a dielectric-dependent hybrid + SOC predicts that the SrGeO₃/AgTaO₃ heterojunction grown on SrTiO₃(001) (remark: this method failed a lab check: barrier for electrons) has an electron barrier from the first layer into the second of 1.49 eV. HSE06 + SOC predicts that the Ge/Al₀.₇₅Ga₀.₂₅As₀.₃₇₅P₀.₆₂₅ heterojunction grown on GaAs(110) (remark: this method failed a lab check: barrier for electrons) has an electron barrier from the first layer into the second of -0.00923 eV. HSE06 + SOC gives the GaN/AlₓGa₁₋ₓN (x = 0.8125) heterojunction grown on GaN(0001) an electron barrier from the first layer into the second of 1.02 eV, a theoretical first layer's gap of 3.22 eV and a theoretical second layer's gap of 4.67 eV. HSE06 + SOC gives the ZnO/MgₓZn₁₋ₓO (x = 0.375) heterojunction grown on Cd₀.₂₅Zn₀.₇₅O(0001) an electron barrier from the first layer into the second of 0.579 eV, a theoretical first layer's gap of 2.47 eV and a theoretical second layer's gap of 3.30 eV. HSE06 + SOC gives the AlₓGa₁₋ₓN (x = 0.8125)/GaN heterojunction grown on Al₀.₅Ga₀.₅N(101̄0) an electron barrier from the first layer into the second of -0.879 eV, a theoretical first layer's gap of 4.94 eV and a theoretical second layer's gap of 3.38 eV. a dielectric-dependent hybrid + SOC gives the interface of BiAl0.75Sc0.25O3 with calcium metagermanate, (001) orientation, at the in-plane lattice constant of LaAlO3 (remark: this method failed a lab check: barrier for electrons) an electron barrier from the first layer into the second of -0.428 eV. HSE06 + SOC predicts that the InₓGa₁₋ₓN (x = 0.125)/GaN heterojunction grown on In₀.₃₇₅Al₀.₆₂₅N(0001) has an electron barrier from the first layer into the second of 0.260 eV, a theoretical first layer's gap of 2.60 eV and a theoretical second layer's gap of 2.85 eV. HSE06 + SOC gives the In₀.₅Al₀.₀₆₂₅Ga₀.₄₃₇₅As/InₓAl₁₋ₓAs (x = 0.3125) heterojunction grown on InP(001) an electron barrier from the first layer into the second of 0.716 eV, a hole barrier from the first layer into the second of 0.251 eV, a theoretical first layer's gap of 0.742 eV and a theoretical second layer's gap of 1.71 eV. HSE06 + SOC gives the Si₁₋ₓGeₓ (x = 0.03125)/Si heterojunction grown on Si₀.₇₁₈₇₅Ge₀.₂₈₁₂₅(110) an electron barrier from the first layer into the second of -0.0171 eV, a hole barrier from the first layer into the second of 0.0136 eV, a theoretical first layer's gap of 1.05 eV and a theoretical second layer's gap of 1.04 eV. HSE06 + SOC gives the InₓGa₁₋ₓN (x = 0.125)/AlₓGa₁₋ₓN (x = 0.875) heterojunction grown on GaN(0001) an electron barrier from the first layer into the second of 1.42 eV, a theoretical first layer's gap of 2.75 eV and a theoretical second layer's gap of 4.80 eV. HSE06 + SOC gives the InₓGa₁₋ₓAs (x = 0.625)/In₀.₄₃₇₅Al₀.₁₈₇₅Ga₀.₃₇₅As heterojunction grown on InP(001) an electron barrier from the first layer into the second of 0.275 eV, a hole barrier from the first layer into the second of 0.108 eV, a theoretical first layer's gap of 0.536 eV and a theoretical second layer's gap of 0.918 eV. HSE06 + SOC predicts that Si0.9375Ge0.0625/Si0.5Ge0.5 on Si0.625Ge0.375(001) has an electron barrier from the first layer into the second of 0.373 eV, a hole barrier from the first layer into the second of -0.301 eV, a theoretical first layer's gap of 0.892 eV and a theoretical second layer's gap of 0.965 eV. HSE06 + SOC predicts that the Si₁₋ₓSnₓ (x = 0.0625)/Ge₁₋ₓSnₓ (x = 0.125) heterojunction grown on Si₀.₅₉₃₇₅Ge₀.₄₀₆₂₅(001) has an electron barrier from the first layer into the second of 0.369 eV, a hole barrier from the first layer into the second of -1.01 eV and a theoretical first layer's gap of 0.910 eV. HSE06 + SOC gives the InₓGa₁₋ₓSb (x = 0.125)/AlAs₁₋ₓSbₓ (x = 0.6875) heterojunction grown on In₀.₈₁₂₅Ga₀.₁₈₇₅As(001) an electron barrier from the first layer into the second of 0.265 eV, a hole barrier from the first layer into the second of 0.723 eV, a theoretical first layer's gap of 0.508 eV and a theoretical second layer's gap of 1.50 eV. HSE06 + SOC predicts that GaAs0.0625Sb0.9375/AlAs on In0.495Ga0.505As(110) has an electron barrier from the first layer into the second of 0.0760 eV, a hole barrier from the first layer into the second of 1.36 eV, a theoretical first layer's gap of 0.388 eV and a theoretical second layer's gap of 1.82 eV. a dielectric-dependent hybrid + SOC predicts that the SrₓPb₁₋ₓGeO₃ (x = 0.5)/NaSbO₃ heterojunction grown on CaTiO₃(001) (remark: this method failed a lab check: barrier for electrons) has an electron barrier from the first layer into the second of 0.724 eV. HSE06 + SOC gives the InₓGa₁₋ₓAs (x = 0.125)/InₓGa₁₋ₓP (x = 0.5625) heterojunction grown on In₀.₁₂₅Ga₀.₈₇₅As(001) an electron barrier from the first layer into the second of 0.273 eV, a hole barrier from the first layer into the second of 0.458 eV, a theoretical first layer's gap of 1.05 eV and a theoretical second layer's gap of 1.78 eV. HSE06 + SOC gives Al0.125Ga0.875As/In0.125Ga0.875As0.6875P0.3125 on GaAs(001) an electron barrier from the first layer into the second of -0.0369 eV, a hole barrier from the first layer into the second of 0.0372 eV, a theoretical first layer's gap of 1.44 eV and a theoretical second layer's gap of 1.44 eV. HSE06 + SOC predicts that the MgₓZn₁₋ₓO (x = 0.1875)/ZnO heterojunction grown on ZnO(0001) has an electron barrier from the first layer into the second of -0.268 eV, a theoretical first layer's gap of 2.86 eV and a theoretical second layer's gap of 2.47 eV. HSE06 + SOC gives GaAs0.3125Sb0.6875/In0.1875Al0.6875Ga0.125As on In0.232Ga0.768As(001) an electron barrier from the first layer into the second of 0.0615 eV, a hole barrier from the first layer into the second of 1.13 eV, a theoretical first layer's gap of 0.731 eV and a theoretical second layer's gap of 1.93 eV. HSE06 + SOC predicts that the InₓGa₁₋ₓAs (x = 0.5625)/In₀.₃₇₅Al₀.₆₂₅As₀.₇₅P₀.₂₅ heterojunction grown on InP(001) has an electron barrier from the first layer into the second of 0.814 eV, a hole barrier from the first layer into the second of 0.336 eV, a theoretical first layer's gap of 0.601 eV and a theoretical second layer's gap of 1.75 eV. a dielectric-dependent hybrid + SOC predicts that the β-Al₀.₂₅In₀.₂₅Ga₁.₅O₃/β-(AlₓGa₁₋ₓ)₂O₃ (x = 0.125) heterojunction grown on β-Ga₂O₃(010) has an electron barrier from the first layer into the second of 0.233 eV, a theoretical first layer's gap of 5.02 eV and a theoretical second layer's gap of 5.24 eV. HSE06 + SOC predicts that the In₀.₃₇₅Ga₀.₆₂₅As₀.₃₇₅Sb₀.₆₂₅/AlAs₁₋ₓSbₓ (x = 0.875) heterojunction grown on GaSb(001) has an electron barrier from the first layer into the second of 0.882 eV, a hole barrier from the first layer into the second of 0.341 eV, a theoretical first layer's gap of 0.284 eV and a theoretical second layer's gap of 1.51 eV. HSE06 + SOC gives the InₓGa₁₋ₓAs (x = 0.4375)/AlAs₁₋ₓSbₓ (x = 0.1875) heterojunction grown on In₀.₂₅Ga₀.₇₅As(001) an electron barrier from the first layer into the second of 0.555 eV, a hole barrier from the first layer into the second of 0.346 eV, a theoretical first layer's gap of 0.747 eV and a theoretical second layer's gap of 1.65 eV.